compound	system	theory	remark	result
HfSiO4/Si(001) heterostructure	interface 2, the lower (001) face of Si against HfSiO4	HISS	one small model of the interface; the same calculation in HSE06 missed its lab check	valence band offset, E_VBM(Si) − E_VBM(a-HfSiO4) 3.78 eV; conduction band offset, E_C(a-HfSiO4) − E_C(Si) 1.55 eV
a stack of amorphous Al2O3 on monolayer WSe2	interface 2	TASK	one small model of the interface; the same calculation in HSE06 missed its lab check	valence band offset (VBM of monolayer WSe2 less that of amorphous Al2O3) 1.66 eV; conduction band offset (CBM of amorphous Al2O3 less that of monolayer WSe2) 2.97 eV
a stack of pseudomorphic In0.5Ga0.5P on GaAs(001)	interface 2	DFT (r2SCAN)	the alloy is an ordered stand-in; the same calculation in HSE06 missed its lab check	valence band offset (VBM of GaAs less that of In0.5Ga0.5P) 0.31 eV
stack of SiO2 on Si(001) (model 3)	at interface 1	DFT (r2SCAN)	one small model of the interface; the same calculation in HSE06 missed its lab check	valence band offset, E_VBM(Si) − E_VBM(a-SiO2) 2.85 eV; conduction band offset, E_C(a-SiO2) − E_C(Si) 2.76 eV
a stack of amorphous ZrO2 on amorphous SiO2	interface 1	DFT (r2SCAN)	one small model of the interface; the same calculation in HSE06 missed its lab check	valence band offset, VBM of amorphous ZrO2 minus VBM of amorphous SiO2 0.66 eV; CBO, CBM of a-SiO2 minus CBM of a-ZrO2 1.71 eV
a stack of HfO2 on In-terminated InP(001)	interface 2, the lower cation-terminated (001) face of InP against HfO2	DFT (r2SCAN)	one small model of the interface; the same calculation in HSE06 missed its lab check	hole barrier from InP into amorphous HfO2 (VBM of InP minus VBM of amorphous HfO2) 1.10 eV; CB offset for electrons in InP at the barrier of amorphous HfO2, E_C(a-HfO2) − E_C(InP) 2.34 eV
stack of Al2O3 on 4H-SiC(0001)	interface 1, the Si face, (0001), of 4H-SiC against Al2O3	hybrid DFT (HSE06)	one small model of the interface; this method missed its lab check	valence band offset (VBM of 4H-SiC less that of amorphous Al2O3) 1.62 eV; conduction band offset (CBM of amorphous Al2O3 less that of 4H-SiC) 0.69 eV
van der Waals heterostructure of monolayer SnSe2 on polar monolayer In2S3 (α-In2Se3 structure)	1×1 polar layer strained to the 1×1 SnSe2 lattice, with its polarization and tetrahedrally coordinated side toward the overlayer	HSE06 on r2SCAN+rVV10 geometries	not checked against measurements	valence band offset (SnSe2 VBM minus polar-layer VBM) -0.567 eV; top of the SnSe2 valence band referred to the vacuum level under the polar layer -8.244 eV; E_CB of SnSe2 on the vacuum scale (zero in the vacuum beneath the polar layer) -6.753 eV
stack of GeO2 on Ge(001) (model 2)	at interface 1	HISS	one small model of the interface; the same calculation in HSE06 missed its lab check	valence band offset, E_VBM(Ge) − E_VBM(a-GeO2) 3.71 eV; conduction band offset, E_C(a-GeO2) − E_C(Ge) 1.64 eV
stack of Al2O3 on In-terminated InP(001)	interface 2, the lower cation-terminated (001) face of InP against Al2O3	DFT (r2SCAN)	one small model of the interface; the same calculation in HSE06 missed its lab check	hole barrier from InP into amorphous Al2O3 (VBM of InP minus VBM of amorphous Al2O3) 0.76 eV; CB offset for electrons in InP at the barrier of amorphous Al2O3, E_C(a-Al2O3) − E_C(InP) 2.61 eV
stack of SiO2 on 4H-SiC(11-20)	at interface 1	HISS	one small model of the interface; the same calculation in HSE06 missed its lab check	valence band offset (VBM of 4H-SiC less that of amorphous SiO2) 2.73 eV; conduction band offset (CBM of amorphous SiO2 less that of 4H-SiC) 2.14 eV
van der Waals heterostructure of monolayer PtSe2 on polar monolayer Ga2S3 (α-In2Se3 structure)	1×1/1×1 stack, matching strain applied to the polar layer, its 6-fold side facing PtSe2 and its polarization P pointing away	rev-vdW-DF2	not checked against measurements	valence band offset (PtSe2 VBM minus polar-layer VBM) 1.318 eV; top of the PtSe2 valence band referred to the vacuum level under the polar layer -4.524 eV